{"compound": "B2 RhMn", "method": "SCAN", "remark": "not the ground state", "net magnetization [Bohr magnetons per atom]": 0.00}
{"compound": "Sr5Fe2WO10", "space_group": "I4/mmm", "method": "PBE+U", "net magnetization [Bohr magnetons per atom]": 0.00}
{"compound": "FePt2Ni9", "space_group": "P4/mmm, No. 123", "method": "DFT (PBEsol)", "net magnetization [Bohr magnetons per atom]": 0.76}
{"compound": "Fe2OSe", "space_group": "R-3m, No. 166", "system": "with the lattice vectors of Cd2OSe", "method": "r2SCAN meta-GGA", "net magnetization [Bohr magnetons per atom]": 1.90}
{"compound": "Ir5NiIn2C2", "space_group": "P4/mbm", "method": "DFT (PBE)", "net magnetization [Bohr magnetons per atom]": 0.00}
{"compound": "Cs3CoBr5", "space_group": "I4/mcm, No. 140", "method": "TPSS", "net magnetization [Bohr magnetons per atom]": 0.33}
{"compound": "MnRhCd2", "space_group": "Fm-3m, No. 225", "system": "under 3 GPa pressure", "method": "r2SCAN meta-GGA", "net magnetization [Bohr magnetons per atom]": 1.01}
{"compound": "NbReS4", "space_group": "R3m, No. 160", "system": "under 1.5 GPa pressure", "method": "DFT-LDA", "net magnetization [Bohr magnetons per atom]": 0.00}